DFT results

## VGe2I6 (space group C2/m)
DFT-LDA results
volume: 32.4 Å³/atom